DFT results

formula  system  functional  remark  result
low-cristobalite SiO2 (101) facet carrying trimethylsilyloxy groups at 2.4/nm² and OH at 2.4/nm²  O atom (in O2; bonded to O, and to Si of the surface) of reacted O2 (turned into CH3O2 (with CH3 from the slab, on Si)), at a coverage of 0.61/nm²  r2SCAN on r2SCAN+rVV10 geometries  one of several forms of this termination; other products may be lower; less sure, as electrons probably drifted into a level that the hole pulls down  O Bader charge (core-hole state, incl. hole charge) -0.45 e; gain in QTAIM electron population of the adsorbate due to the core hole (exaggerates the charge transfer) 0.39
HfO2 (amorphous, 6.7 surface OH per nm²)  surface O atom (bonded to 2 H and Hf; donating an H bond to Cl, donating an H bond to O; 1.1 Å below the adsorbate-free surface's top heavy atom) beside intact adsorbed MoOCl4, at a coverage of 0.84/nm²  r2SCAN on r2SCAN+rVV10 geometries  one small patch, and a learned potential made the glass; at best metastable, as a reacted form is lower; a bond of the surface opens  atoms-in-molecules (AIM) charge on O in the ground state -1.45 e; O Bader charge (core-hole state, incl. hole charge) -0.89 e